{"formula": "the reaction Ru(acac)2(CO)2(g) + 1/9 (CH3)3CNH2(g) → Ru(s) + Hacac(g) + 16/9 CH3CCH(g) + 2 CO2(g) + 1/9 HCN(g)", "case": "Hacac: acetylacetone (enol), acac: acetylacetonate", "xc": "optB88-vdW//rev-vdW-DF2", "remark": "this method missed its lab check, putting depositions too far uphill", "ΔE_el for the reaction [eV]": 3.72, "Δ_rG at 200 °C, p_i = 1 bar for every gas [eV]": 0.60, "Δ_rG at 300 °C, p_i = 1 bar for every gas [eV]": 0.01, "Δ_rG at 400 °C, p_i = 1 bar for every gas [eV]": -0.57}
{"formula": "molybdenum deposition via MoI4(g) → Mo(s) + 2 I2(g)", "xc": "optB88-vdW//rev-vdW-DF2", "remark": "this method missed its lab check, putting depositions too far uphill", "ΔE_el for the reaction [eV]": 1.18, "Δ_rG at 200 °C, p_i = 1 bar for every gas [eV]": 0.69, "Δ_rG at 300 °C, p_i = 1 bar for every gas [eV]": 0.59, "Δ_rG at 400 °C, p_i = 1 bar for every gas [eV]": 0.50}